diffusion of C along the fcc Ir Σ5 (210)[001] symmetric tilt GB | RPBE (remark: the same calculation in r2SCAN missed its lab check) | ΔE_seg (reference: most stable solute site in bulk Ir, negative = segregation favored): -1.52 eV